Computed values

[DFT (LDA)] ZnSn3O4 in Pmm2, orthorhombic: calculated minimum direct band gap = 1.641 eV
[TASK] CsKAuP in P21/m, monoclinic, at 2 GPa: calculated minimum direct band gap = 1.480 eV
[r2SCANh] In2Ga4P3Sb3 in P3m1, trigonal: calculated minimum direct band gap = 0.445 eV
[DFT-HSE06] CuGaSn2O6 in R3, rhombohedral (remark: doubtful): calculated minimum direct band gap = 0.589 eV
[optB88-vdW] Ba2RuH6 in Fm-3m, cubic: calculated minimum direct band gap = 2.099 eV
[revPBE0] CsPbO6I in P312, trigonal, at 20 GPa: calculated minimum direct band gap = 3.365 eV
[DD-r2SCANH] Cs2RbRhCl6 in Fm-3m, +4.5% shear strain between [110] and [001]: calculated minimum direct band gap = 5.492 eV
[B3PW91] spinel hafnium(IV) nitride: calculated minimum direct band gap = 2.446 eV; vs observed: Hf3N4 (cubic (c-Hf3N4), I-43d): band gap = 1.8 eV
[DFT-HSE06] Cd6Zn2SSe7 in P3m1, trigonal, +4.5% biaxial strain in the (0001) plane: calculated minimum direct band gap = 1.530 eV, strain energy Es = 29.00 meV per atom, average in-plane stress (σxx + σyy)/2 (tensile > 0) = 3.626 GPa
[rMS-RPBEl] Ag2InBS4 in I-4, tetragonal, +3% biaxial strain in the (001) plane, other dimensions held: calculated minimum direct band gap = 1.361 eV
[HISS] BaMg2SeS2 in Immm, orthorhombic, -1.5% uniaxial strain along [001]: calculated minimum direct band gap = 3.189 eV
[rev-vdW-DF2+U] MgZn5Se4Te2 in P31m, trigonal: calculated minimum direct band gap = 1.365 eV